Computed values

At the DFT (PBEsol) level, Al₃GaBAs₅ (R3m, No. 160) (remark: doubtful: it includes the strain energy of another functional's geometry) shows a mixing enthalpy with respect to R3m Ga₄BAs₅ and R3m Al₄BAs₅ of 5.422 meV per atom.